Simulation summary

cubic Zr$_{4}$Ir$_{2}$N (No. 227); r²SCAN; shear modulus 79 GPa; Young's modulus (Y) 210 GPa
tetragonal ordered Al$_{2}$CSe$_{0.5}$S$_{0.5}$ (No. 82); r²SCAN; shear modulus 71 GPa; Young's modulus (Y) 177 GPa
trigonal ThCu$_{2}$P$_{2}$ (No. 164); r²SCAN; shear modulus 43 GPa; Young's modulus (Y) 114 GPa
tetragonal Zr$_{2}$N (No. 136); r²SCAN; shear modulus 77 GPa; Young's modulus (Y) 202 GPa